Computed values

compound  space group  functional  elastic constant C44 [GPa]
gadolinium gold antimonide (GdAuSb2)  P4/nmm, tetragonal  MACE-MPA-0 (machine-learned potential)  39.44